Computed values

When Ti2Se [P63/mmc, No. 194] (-3.6% isotropic strain within the (0001) plane) is calculated with PBEsol (remark: without LO-TO splitting), the ω_max(Γ) is 335 cm^-1.
We ran PBEsol on Ca8N2P2TeSe [Amm2, No. 38] (remark: without LO-TO splitting) and found that its ω_max(Γ) is 512 cm^-1.